{"compound": "Ba2PdGe6", "space_group": "P-3m1", "method": "DFT-r2SCAN", "absolute value of the nuclear quadrupole coupling constant of palladium [MHz]": 148, "highest Pd NQR frequency [MHz]": 44.5, "electric field gradient V_zz at Ge [×10²¹ V/m²]": -8.36, "(V_xx − V_yy)/V_zz at the Ge site": 0.35, "absolute value of the nuclear quadrupole coupling constant of germanium [MHz]": 39.6, "highest Ge NQR frequency [MHz]": 6.54}
{"compound": "Pd4AuSe", "space_group": "C2/c", "method": "DFT-r2SCAN", "free-carrier plasma energy without interband screening [eV]": 3.77, "minimum unscreened plasma energy over polarizations [eV]": 3.48, "localised surface plasmon Q factor (−ε_1/ε_2) for 633 nm light": 0.35, "α_s (opaque sample) [%]": 36, "visible transmittance T_vis at a film thickness of 10 nm [%]": 24, "width of the energy range where the principal components of Re ε differ in sign [eV]": 0.00}
{"compound": "NiV2Te2O10", "space_group": "P-1", "method": "r2SCAN+U", "average QTAIM atomic volume of Ni [Å³]": 8.8, "average QTAIM atomic volume of V [Å³]": 6.5, "average QTAIM atomic volume of Te [Å³]": 16.2, "average QTAIM atomic volume of O [Å³]": 12.5}
{"compound": "TmAc3P2N6", "space_group": "P-3m1", "method": "r2SCAN shifted to the HSE06 gap", "n(0)": 2.57, "high-frequency dielectric constant": 6.61, "index of refraction at 589 nm": 2.80, "optical anisotropy Δn in the long-wavelength limit": 0.043, "double refraction for 589 nm light": 0.027, "optical absorption edge at 1 μm⁻¹ (direct transitions only) [eV]": 2.29}
{"compound": "NaAlH3", "space_group": "Imm2", "method": "DFT-r2SCAN", "enthalpy of formation [eV per atom]": -0.2}
{"compound": "HoPtBi", "space_group": "F-43m", "method": "DFT-r2SCAN", "density of states at the Fermi level with spin-orbit coupling [per eV per atom]": 0.03}
{"compound": "CuHf4S8", "space_group": "F-43m", "method": "DFT-r2SCAN", "ω_p [eV]": 2.61, "root mean square (RMS) electron velocity on the Fermi surface [×10⁵ m/s]": 4.75, "λ × ρ_0 [×10⁻¹⁶ Ω m²]": 34.8}
{"compound": "Ni8RhTe8", "space_group": "Fm-3m", "method": "DFT-r2SCAN", "absorption cross section per unit volume of a small sphere in water from 400 to 700 nm [μm²/μm³]": 24, "absorption cross section per unit volume of a small sphere in water from 700 to 1350 nm [μm²/μm³]": 7.1}